{"compound": "Fe2CoPd3", "space_group": "P2/m", "method": "DFT-LDA", "electronic density of states near the Fermi level (within about 0.2 eV) [states/eV per atom]": 0.885, "spin polarisation in the vicinity of the Fermi level [%]": -66.29, "maximum local spin moment [μ_B]": 2.860}
{"compound": "Zr2Se", "space_group": "P63/mmc", "system": "(11-20) biaxial strain, ε = +1.5%", "method": "HSE06 hybrid DFT", "electronic density of states near the Fermi level (within about 0.2 eV) [states/eV per atom]": 0.422, "strain energy per atom [meV atom⁻¹]": 6.381, "mean biaxial stress (tension positive) [GPa]": 3.295}